Simulation summary

PBEsol gives YSc2Hf3N6 in C2/m, No. 12 an enthalpy of formation of -2.1 eV/atom.